First-principles data

1. a 3-layer stack of MoSe2 in AbA CaC AbA stacking, sites lettered from the bottom, anions in capitals: HSE06 on r2SCAN+rVV10 geometries (remark: not checked against measurements) share of the conduction band minimum on layer 2 from the bottom 55 %, share of the conduction band minimum on layer 3 from the bottom 23 %
2. amorphous SiO₂ with 4.1 OH per 100 Å² of surface, reaction O-H* + MoOF4 → O-MoOF3* + HF, 1.45 nm² cell: optB88-vdW//r2SCAN+rVV10 (remark: not checked against measurements; one patch of a glass that a learned potential made; the slab has a lower form) reaction energy (from the separated reactants to the adsorbed products) -0.70 eV, reaction energy (from the separated reactants to the separated products) -0.46 eV, desorption energy of the gaseous product 0.25 eV